Calculations on SrB2O3F2 (#157) with rev-vdW-DF2 yield a net spin moment of 0.0 μ_B/atom. With r²SCAN, we obtain for CsAlSi16 (Fd-3m) a ρ of 2.50 g/cc, an energy relative to competing phases of 26 meV per atom and an atomisation energy per atom of 4.38 eV atom⁻¹. Calculations on Mg2ZnN2 (Ibca) with HSE yield a calculated smallest direct band-gap energy Eg,dir of 2.06 eV. Calculations on GeSi (#164) with HSE yield a calculated smallest direct band-gap energy Eg,dir of 1.23 eV. With HSE, we obtain for Cs2RbBiTe3 (#198) a calculated smallest direct band-gap energy Eg,dir of 2.13 eV and a calculated E_gap with SO coupling of 1.70 eV. Calculations on TmMgS2 (#227) with r²SCAN yield a ratio of the second-largest to the largest principal plasma energy of 1, a solar absorptivity of a planar surface of 55 %, a T_vis (daylight, 200 nm thick film) of 2 %, a −Re(ε)/Im(ε) at a wavelength of 555 nm of 0.00, a reflectance R at λ = 555 nm of 14 % and a polarization contrast in reflectance at 555 nm of 0 points. With HSE, we obtain for CrF2 (#14) a formation energy of -2.8 eV atom⁻¹. In experiments on it, the formation enthalpy is -778 kJ/mol (298 K). Calculations on SrNi9 (#174) with r²SCAN (remark: the magnetic order is undecided) yield a largest local moment of 0.81 Bohr magnetons, a magnetisation μ0M of 0.48 T, a magnitude of the spin polarisation P at the Fermi energy of 67 % and an E(lowest non-FM order) − E(FM) of 1 meV per magnetic atom.